Calculated properties

According to r2SCAN+rVV10, the reaction SiHCl* → SiCl* + H* (decomposition of an adsorbed fragment; the group's H moves to a surface Ge atom that is bonded to its site) bridging neighbouring atoms of two dimers in one row (Ge and Ge) on otherwise clean Si(001)-(2×1) with all first-layer atoms being Ge (surface supercell of 2.36 nm²) (remark: not checked against measurements; the initial surface has a lower form) has a reaction energy (to the product, at the best site found) of -0.34 eV.